Computed values

At the r2SCAN + SOC level, LaCu2Si2 (I4/mmm) (remark: not checked against measurements) shows a (ρ₀λ)_a, constant mean free path of 16.3 ×10⁻¹⁶ Ω m², a ρ₀λ product along c (constant mean free path approximation) of 13.4 ×10⁻¹⁶ Ω m² and a ρλ averaged over directions at constant λ of 15.2 ×10⁻¹⁶ Ω m².
At the DFT (r2SCAN) level, D1a WNi<sub>4</sub> (remark: not checked against measurements) shows a (ρ₀λ)_a, constant mean free path of 14.9 ×10⁻¹⁶ Ω m², a ρ₀λ product along c (constant mean free path approximation) of 8.84 ×10⁻¹⁶ Ω m² and a ρλ averaged over directions at constant λ of 12.1 ×10⁻¹⁶ Ω m².
According to DFT-PBEsol, orthorhombic WPt<sub>2</sub> (Immm) (remark: not checked against measurements) has a (ρ₀λ)_a, constant mean free path of 4.97 ×10⁻¹⁶ Ω m², a resistivity–mean free path product for transport along b, constant-λ approximation of 11.4 ×10⁻¹⁶ Ω m², a ρ₀λ product along c (constant mean free path approximation) of 18.3 ×10⁻¹⁶ Ω m² and a ρλ averaged over directions at constant λ of 8.73 ×10⁻¹⁶ Ω m².
At the r2SCAN + SOC level, monoclinic La<sub>3</sub>Cd<sub>2</sub>As<sub>6</sub> (C2/m) (r2SCAN-optimized geometry with lattice parameters b < c < a) shows a constant-mean-free-path ρλ (harmonic mean over the three principal axes) of 36.6 ×10⁻¹⁶ Ω m².